DFT results

Calculations on the Y<sub>Al</sub>-Si<sub>Al</sub> complex in wurtzite AlN (No. 186) (charge 0, spin 1/2, about C1 symmetry, nucleus: N with 1 Si at 1.82 Å and 3 Al at 1.90 to 1.93 Å, 1.82 Å from the atom with the most spin) with hybrid DFT (HSE06) yield an isotropic part of the nitrogen-14 hyperfine tensor of 33.7 MHz, a ¹⁴N dipolar HFCC A<sub>dip</sub> (A∥ = A<sub>iso</sub> + 2A_dip) of 1.67 MHz, an e²Qq/h (¹⁴N) of 1.03 MHz, a η of 0.36, a ∫(ρ↑ − ρ↓) dV over the atom's Voronoi cell of 0.062 electrons and a s-orbital spin population in the atom's PAW sphere of 0.010 electrons.